{"compound": "C36H34O4", "space_group": "P-1", "method": "r2SCAN+rVV10 shifted to the HSE06 gap", "refractive index at 589 nm (at 38° from c)": 1.77, "refractive index at 589 nm (at 12° from b)": 2.09, "refractive index at 589 nm (at 39° from a)": 5.83}
{"compound": "Cs6Cl5", "space_group": "C2/m", "method": "r2SCAN+rVV10 shifted to the HSE06 gap", "refractive index at 589 nm (at 29° from a)": 1.11, "refractive index at 589 nm (along b)": 1.19, "refractive index at 589 nm (at 49° from c)": 1.26}
{"compound": "Cs3O4Rh2", "space_group": "Cmcm", "method": "r2SCAN shifted to the HSE06 gap", "refractive index at 589 nm": 1.93}
{"compound": "DyO3V", "space_group": "P21/c", "method": "r2SCAN+U shifted to the HSE06 gap", "refractive index at 589 nm (along b)": 2.17, "refractive index at 589 nm (at 3° from c)": 2.19, "refractive index at 589 nm (nearly perpendicular to the bc plane)": 2.35}
{"compound": "CuLi4O6Os", "space_group": "C2", "method": "r2SCAN shifted to the HSE06 gap", "refractive index at 589 nm": 1.05}
{"compound": "C8H12Cl4FeN6", "space_group": "P-1", "method": "r2SCAN+rVV10 shifted to the HSE06 gap", "refractive index at 589 nm": 1.34}
{"compound": "Cl6SnTi", "space_group": "C2/m", "method": "r2SCAN+rVV10 shifted to the HSE06 gap", "refractive index at 589 nm": 2.70}
{"compound": "AuBrCl2Rb", "space_group": "C2/m", "method": "r2SCAN+rVV10 shifted to the HSE06 gap", "refractive index at 589 nm": 2.08}
{"compound": "F8H2PdRb", "space_group": "P-1", "method": "r2SCAN shifted to the HSE06 gap", "refractive index at 589 nm": 0.95}
{"compound": "Ag3Cl7Np", "space_group": "Cm", "method": "r2SCAN+rVV10 shifted to the HSE06 gap", "refractive index at 589 nm (at 16° from c)": 2.06}
{"compound": "CaO12Ti4Y3", "space_group": "P1", "method": "r2SCAN+U shifted to the HSE06 gap", "refractive index at 589 nm (at 12° from c)": 1.50, "refractive index at 589 nm (at 41° from a)": 1.97, "refractive index at 589 nm (at 42° from b)": 2.52}
{"compound": "Ag3F6Na", "space_group": "Amm2", "method": "r2SCAN shifted to the HSE06 gap", "refractive index at 589 nm": 1.33}